1. hydroxylated h-La2O3(0001) with 10.0 OH nm⁻², surface O atom (bonded to H and 2 La; 0.1 Å above the adsorbate-free surface's top heavy atom) beside the adsorbed product of the step O-Zr(NEtMe)3* + H2O → O-Zr(NEtMe)2(OH)* + HNEtMe (earlier: Zr(NEtMe)4 binds at O-H and loses NEtMe as HNEtMe), at a coverage of 0.83/nm²: r2SCAN+rVV10 (remark: one of several forms of this termination; the surface is metastable, as it has a lower form; the product may have lower forms) bond length O-H 0.96 Å, shortest bond length O-La 2.46 Å, longest bond length O-La 2.48 Å
2. zinc-blende gallium antimonide, vanadium atom occupying a Ga lattice site, net magnetization 2 μB (q = 0), 3 μB (q = -1): DD-r2SCAN transition level above valence band (0/-1) 0.57 eV, transition level below conduction band (0/-1) 0.14 eV
3. bare C54-TiSi2(001), C atom (bonded to 3 H and C, and to Ti of the surface) of intact adsorbed SiH3(NiPr2), coverage 0.64 per nm²: RPBE ΔSCF on r2SCAN+rVV10 geometries (remark: its lab check passed, but had no case like this; the thin slab distorts; the surface is metastable, as it has a lower form; a bond of the surface opens) core-level C 1s binding energy (from the Fermi level, calibrated to one measured line) 285.04 eV
4. amorphous HfAl2O5, one Ne atom, at one cell's bottleneck, in a ring of 2 Al, 2 Hf and 4 O atoms, centred 1.65 Å from the nearest atom of the undisturbed glass, closest contact Ne to Al 2.15 Å: PBE0-D3(BJ) on r2SCAN+rVV10 geometries (remark: not checked against measurements; a learned potential made the glass) barrier to permeation (highest point of the easiest path through the glass, relative to the free gas) 3.18 eV, barrier to diffusion (highest point of the easiest path through the glass, relative to the lowest site) 2.51 eV
5. [Co(C2H3N3)2(H2O)4]³⁺(aq), octahedral, singlet, ligand bound by 2 ring N, protonated at ring N ×2; ligand, in any protonation state: 1,2,4-triazole: ωB97M-V/SMD//B3LYP-D4 with no outer waters intrinsic atomic orbital charge on Co 1.43 e, mean intrinsic atomic orbital charge per 1,2,4-triazole ligand 0.39 e, mean intrinsic atomic orbital charge per water ligand 0.20 e, intrinsic atomic orbital charge on the most positive H 0.454 e
6. transition state of the gas-phase protolysis Ti(CH3)2Cp2 + HI → Ti(CH3)Cp2I + CH4, 2-step reaction in the singlet state, step 2: ωB97X-D3(BJ) Ti-C distance (bond that the reaction breaks) 2.75 Å, Ti-C Mayer bond order (bond that the reaction breaks) 0.32, H-I distance (bond that the reaction breaks) 2.64 Å, H-I Mayer bond order (bond that the reaction breaks) 0.12, Ti-I distance (bond that the reaction forms) 3.73 Å, Ti-I Mayer bond order (bond that the reaction forms) 0.38
7. a-In–Ga–Zn–O with cation ratio In:Ga:Zn = 1:1:2, In atom (bonded to 5 O; to 6 O without the defect; 2.67 Å from the defect) at an O vacancy (charge 0; the missing O was bonded to 2 In, 1 Ga and 1 Zn; nearest metals Ga at 1.6 Å, In at 1.9 Å, Zn at 2.3 Å, In at 2.7 Å and Ga at 3.0 Å): LAK on r2SCAN geometries (remark: such values missed their lab check, which had only other elements; a learned potential made the glass; includes a lasting rearrangement of the glass) quadrupole coupling C_Q of ¹¹⁵In 360 MHz
8. cubic indium oxide, complex of a vacancy on the In sublattice and a Ga atom occupying an In lattice site (V_In–Ga_In), In sites with 6 O ligands, mean bond length 2.19 Å, and 6 O ligands, mean bond length 2.19 Å, net spin moment 1 μB when the charge is 0 and 0 μB when it is -1: HISS (remark: this method missed its lab check) transition level above valence band (0/-1) 2.69 eV, transition level below conduction band (0/-1) 0.85 eV
9. amorphous In-Ga-Zn oxide (In:Ga:Zn = 1:3:6), O atom (bonded to 1 In and 2 Ga; 3.85 Å from the defect) at an O vacancy (charge +2; the missing O was bonded to 1 Ga and 3 Zn; nearest metals Zn at 2.2 Å, Ga at 2.3 Å, Zn at 2.5 Å, Zn at 2.6 Å and Ga at 3.1 Å): HSE06 on r2SCAN geometries (remark: such values missed their lab check; a learned potential made the glass; includes a lasting rearrangement of the glass) quadrupole coupling C_Q of ¹⁷O 5.10 MHz
10. amorphous Ga2O3, Ga atom (neighbours O at 1.83, 1.84 and 1.92 Å; H at 1.60 Å; nearest metal Ga at 3.06 Å; 1.6 Å from the defect) at an O vacancy holding two H (charge +2; as one H on metal and a hydroxyl; the missing O was bonded to 3 Ga; nearest metals Ga at 1.9 Å, Ga at 2.3 Å, Ga at 2.5 Å, Ga at 2.7 Å and Ga at 2.9 Å): LAK ΔSCF on r2SCAN geometries (remark: not checked against measurements; a learned potential made the glass; without the cell's charged background, about 0.2 eV higher per unit of positive charge) core-level Ga 2p binding-energy shift (relative to its element's mean in the defect-free film) -0.35 eV
11. Cl substituting for Si at the Σ5 (310)[001] symmetric tilt grain boundary in fluorite CoSi2, solute on the Si site 0.2 Å away from the interface plane, boundary area of 0.89 nm² per solute atom: r2SCAN (remark: not checked against measurements) segregation energy from a substitutional site in bulk CoSi2 (negative if bound) -0.71 eV
12. wurtzite aluminum nitride, complex of a vacancy on the Al sublattice and a Ga atom occupying an Al lattice site (V_Al–Ga_Al), charge -2, spin 1/2, about Cs symmetry, nucleus: N with 3 Al at 1.79 to 1.80 Å, 3.48 Å from the atom with the most spin, mean of 2 alike: PBEsol on HSE06 geometries isotropic ¹⁴N hyperfine coupling a 2.63 MHz, axial ¹⁴N hyperfine coupling b (A∥ = a + 2b) 3.50 MHz, quadrupole coupling eQVzz/h of ¹⁴N -0.35 MHz, net spin on the atom (in its Voronoi cell) 0.077 electrons